Computed values

crystal	case	theory	remark	result
germanium-doped ZrO2, monoclinic P21/c polymorph, 3.12% cation-site doping	stress-free, one quasi-random Zr31GeO64 cell	r2SCAN+rVV10	-	β 99.0 degrees; volume per cation site 34.99 Å^3
bare TiN(100)	reaction Ru(EtCp)(dmpd) → Ru(dmpd)* + EtCp* (Ru(EtCp)(dmpd) = (2,4-dimethylpentadienyl)(ethylcyclopentadienyl)ruthenium) at a full inhibitor layer of ethanol (bound by EtOH → C2H5O* + ½ H2; 6.7 per nm²), 1.78 nm² cell	optB88-vdW//r2SCAN+rVV10	not checked against measurements; a surface atom is drawn up, over an unknown barrier; from a constrained structure, not a true saddle	apparent barrier (transition state vs. separated reactants) 5.79 eV; transition-state energy relative to the adsorbed state 6.52 eV; ΔE‡ shift of the TS level by the inhibitor (inhibited − uninhibited, best site on each) 5.60 eV